DFT results

Crystal, Case, Functional, Remark, Result
H-terminated Si₀.₅Ge₀.₅(100)-(2×1) (one H per dimer atom), "C atom (in C4F6; bonded to 2 C and F; one of 2 alike) of reacted hexafluorobutadiene (inserted into a surface Ge-Si bond), adsorbed at a surface density of 0.82 × 10¹⁴ per cm²", r2SCAN ΔSCF on r2SCAN+rVV10 geometries, "its lab check passed, but had no case like this; one random arrangement of the alloy; other products may be lower; less sure, as electrons probably drifted into a level that the hole pulls down", carbon 1s ionisation energy referred to the adsorbate-free surface's vacuum level after calibration against a single measured line 291.85 eV
amorphous InGaZnO₄ quenched at 3 K/ps, "O atom (of a hydroxyl; neighbours Zn at 2.02 Å (which has 4 O), In at 2.17 Å (5 O), In at 2.32 Å (5 O); H at 0.990 Å; 0.99 Å from the defect) at interstitial H (charge -1; as a hydroxyl; nearest metals In at 2.5 Å, Zn at 2.6 Å, In at 2.6 Å, Ga at 2.8 Å and Zn at 2.8 Å)", HSE06 ΔSCF on r2SCAN geometries, "a learned potential made the glass; it may ionize in a larger cell; metals trap two of the electrons, and in HSE06 such forms are almost never as stable as charge +1; without the cell's charged background, about 0.2 eV higher per unit of positive charge", O 1s XPS binding energy shift vs. the mean over O atoms in the defect-free film 1.74 eV